DFT results

compound  space group  functional  result
ScCu5Ga7  Imm2  r2SCAN  Sc 3d electron count per atom (filled states) 2.0; occupied Sc 3d band center relative to the Fermi level -2.08 eV; Cu 3d electron count per atom (filled states) 9.7; occupied Cu 3d band center relative to the Fermi level -3.90 eV; Ga 4s electron count per atom (filled states) 1.1; occupied Ga 4s band center relative to the Fermi level -6.92 eV
YMg2AgAu4  R-3m  r2SCAN  real part of the dielectric function at 633 nm -14; imaginary part of the dielectric function at 633 nm 13